Calculations on the ligand transfer F* + Ga(NMe2)3 → NMe2* + GaF(NMe2)2, which hands NMe2 to a top Zr atom (originally bonded to 6 F) on β-ZrF$_{4}$($\bar{1}$11) surface (simulation cell with a 1.80 nm² cross-section parallel to the surface) with r2SCAN+rVV10 yield a Bader charge of the reacting Zr at the TS of 2.74 e, a Bader charge of the reacting F at the TS of -0.76 e, a Bader charge of the reacting Ga at the TS of 1.80 e and a Bader charge of the reacting N at the TS of -1.21 e.